Q: What does DFT-r2SCAN give for Mg at the symmetric [1-210] tilt grain boundary with (10-12) boundary plane in hcp Ru (most open Ru substitutional site, solute coverage 1/0.69 nm⁻²) (remark: this method missed its lab check)?
A: The segregation energy relative to a substitutional site in bulk Ru (negative = favorable segregation) is -0.59 eV.